crystal, symmetry, method, theoretical excess of the optical onset over the energy gap [eV], photon energy hν at the 10 per micron onset of direct absorption [eV], α_dir(589 nm) [per μm], "ideal solar cell efficiency η (thickness L = 0.5 μm, direct absorption) [%]"
NbVO4, C2/c, r2SCAN+U shifted to the HSE06 gap, 0.14, 2.67, 0.00, 15.0